Sn2Sr3Ba3Te8 (#6) by r2SCAN => E_mix (ref. Ba3SnTe4 and Sr3SnTe4, both Pmm2) 15.87 meV/atom